Simulation summary

| Compound | Case | Method | Remark | Result |
|---|---|---|---|---|
| dimerized Si$_{0.5}$Ge$_{0.5}$(100)-(2×1) with all dimer atoms singly capped by hydrogen | etch step (*Ge)(*GeH)(*Si)SiH + H(g) → (*GeH)(*Si)SiH2 + *Ge• (H• breaking the Si-Ge back bond, from the Si side), at a site with one Si that starts bonded to H at 1.49, Si at 2.36, Ge at 2.40 and Ge at 2.45 Å, whose 2.40 Å bond breaks, 1.22 nm² cell | r2SCAN+rVV10 | one random arrangement of the alloy | μ$_{⊥}$(products adsorbed) − μ$_{⊥}$(initial surface) per cell, positive toward the vacuum -0.04 e Å |
| Ge(100) (clean, p(2×2), buckled dimers) | etch step Br2(g) → 2 Br (each on 1 Ge) (Br2 breaking its Br-Br bond), simulation cell of 1.28 nm² | r2SCAN+rVV10 | - | μ$_{⊥}$(products adsorbed) − μ$_{⊥}$(initial surface) per cell, positive toward the vacuum -0.37 e Å |
| Si(100)-(2×1), with one Cl on each dimer atom | etch step (*Si)2SiCl2 + H2O(g) → (*Si)SiCl2(OH) + *SiH (H2O breaking the Si-Si back bond; once the site has reacted with 1 Cl2), 1.18 nm² cell | r2SCAN+rVV10 | includes the strain of a crowded layer | transition-state shift in the cell's outward dipole moment, referenced to the surface before the step 0.26 e Å; TS Hirshfeld charge (reacting O atom) -0.15 e; TS Hirshfeld charge (reacting H atom) 0.12 e; μ$_{⊥}$(products adsorbed) − μ$_{⊥}$(initial surface) per cell, positive toward the vacuum 0.06 e Å |
| α-cristobalite SiO$_{2}$(101) surface with 4.9 single silanols/nm² | etch step (*O)3HfF + HF(g) → (*O)2HfF2···*OH (HF adding across the Hf-O back bond; Hf in place of the reacting Si atom), simulation cell of 1.63 nm² | r2SCAN+rVV10 | - | μ$_{⊥}$(products adsorbed) − μ$_{⊥}$(initial surface) per cell, positive toward the vacuum -0.18 e Å |
| clean MgO(100) surface | etch step SOCl2(g) → Cl (on 1 Mg) + SOCl (on 2 Mg and 1 O) (SOCl2 breaking its S-Cl bond), simulation cell of 1.41 nm² | r2SCAN+rVV10 | - | μ$_{⊥}$(products adsorbed) − μ$_{⊥}$(initial surface) per cell, positive toward the vacuum -0.93 e Å |
| AlN(0001), with OH on three in four of the top Al atoms and H2O on the rest | etch step *Al + *OH + HBr(g) → *Al-Br + H2O(g) (HBr turning OH into H2O), 1.00 nm² cell | r2SCAN+rVV10 | other bonds change too; the polar slab has an unscreened field; the surface is metastable, as it has a lower form | change in outward dipole moment per cell after the reaction step and removal of any gaseous product, relative to the surface before the step -0.12 e Å |
| clean Si(001)-2×1, strained by +1.5% in its plane | neutral C atom on Si's site, 2.44 nm² cell | r2SCAN+rVV10 | - | change in the cell's outward dipole (with C in the top atomic layer, from the slab with C in the ninth atomic layer) 0.08 e Å; change in the cell's outward dipole (with C in the second atomic layer, from the slab with C in the ninth atomic layer) -0.01 e Å; change in the cell's outward dipole (with C in the third atomic layer (between the dimer rows), from the slab with C in the ninth atomic layer) -0.01 e Å; change in the cell's outward dipole (with C in the third atomic layer (under a dimer row), from the slab with C in the ninth atomic layer) -0.01 e Å; change in the cell's outward dipole (with C in the fourth atomic layer (between the dimer rows), from the slab with C in the ninth atomic layer) -0.02 e Å; change in the cell's outward dipole (with C in the fourth atomic layer (under a dimer row), from the slab with C in the ninth atomic layer) 0.03 e Å |
| clean Si(001)-2×1, with its top layer of Ge | reaction S (adatom) + Ge (top layer) → S (top layer) + Ge (adatom) (incorporation of an adatom), in-plane supercell area of 2.36 nm² | r2SCAN+rVV10 | - | change in the cell's outward dipole (with S in the top layer, and the Ge atom that it displaced as an adatom nearby, from the slab with S as an adatom) 0.13 e Å |
| β-Si3N4(0001) with 6.0 NH2 and 6.0 NH per nm² | etch step (*N)SnF3 + H2O(g) → *NH + SnF3(OH)(g) (H2O breaking the last Sn-N back bond; once the site has reacted with 2 HF; Sn in place of the reacting Si atom; the site also has a dative bond to *NH; the site also has a dative bond to *NH2), 1.50 nm² cell | r2SCAN+rVV10 | - | change in outward dipole moment per cell after the reaction step and removal of any gaseous product, relative to the surface before the step 0.74 e Å |
| clean (110) surface of InP | reaction H2S(g) → SH* + H* (dissociative adsorption; SH goes to the In atom and H to the P atom) at two bonded surface atoms (bare In and bare P), in-plane supercell area of 1.47 nm² | r2SCAN+rVV10 | - | Δμ$_{z}$ per cell at the TS relative to the surface before reaction (z along the outward normal) -0.10 e Å; change in the cell's outward dipole (with the products adsorbed, from the surface before the step) -0.22 e Å |